crystal	space group	case	method	remark	result
trigonal AlBP₂	P3m1, #156	uniaxial [11-20] strain of +1%	PBEsol on HSE06 bands+SOC	doubtful	mean transverse electron mobility (⊥ to the loading axis, 300 K) 733.5 cm2/V·s
monoclinic K₆PbGeSe₆	Cm, #8	-	WC	-	mixing enthalpy with respect to C2/m K₃GeSe₃ and C2/m K₃PbSe₃ -2.432 meV per atom
monoclinic BaCaNi	P2₁/m, #11	uniaxial [100] strain of +2%	HSE	-	calculated band gap 0.00 eV
half-Heusler MgCuSb	-	-	mBEEF	-	near-Fermi-level density of states (DOS, window half-width ≈ 0.2 eV) 0.128 states/eV per atom
Ga5As4Sb	I-4	-	r²SCAN	-	calculated density 5.357 g cm⁻³; mean distance to the closest neighbouring atom 2.474 Å; unit-cell edge length a 9.104 Å; unit-cell parameter c 5.761 Å; mean distance d_avg of the 4 nearest atoms from the Ga site 2.495 Å
orthorhombic ScGe (scandium monogermanide)	Pnma, #62	-	HISS	-	calculated band gap 0.00 eV
tetragonal FeCoPd₂P₂	P-4m2, #115	-	r²SCAN	-	mean atomic volume 12.5 Å3/atom
cubic NbOsSb	F-43m, #216	-	HSE	-	calculated band gap 0.96 eV